Computed values

Formula, Space group, Theory, Remark, Result
Al4BSbAs4, Imm2, PBE+D4, doubtful: it includes the strain energy of another functional's geometry, formation energy per atom -0.20 eV/atom
Zn5SSe2Te2, "R3m, rhombohedral", SevenNet-0+D3(BJ) (machine-learned potential), -, mean atomic volume 24.1 A^3/atom
Ga4TeSe3, P3m1, HSE03, -, calculated largest gap near E_F 1.064 eV; calculated energy gap between occupied and unoccupied states 1.064 eV
GaAlTe2, "P3m1, trigonal", PBE+D3, -, formation energy per atom -0.37 eV/atom